extra In atom at an interstitial site near the amorphous Al2O3/amorphous InGa3Zn2O8 interface (5.7 Å into the amorphous InGa3Zn2O8 from interface 2, bonded to 6 O at charge +3, bonded to 1 In + 3 O at charge +1) was studied in TASK (remark: one site in one model; shallow levels aren't counted), where its equilibrium trap charge state with E_F at E_v of a-InGa3Zn2O8 equals 3 e and its stable defect charge for the Fermi level at the bottom of the conduction band of amorphous InGa3Zn2O8 equals 1 e.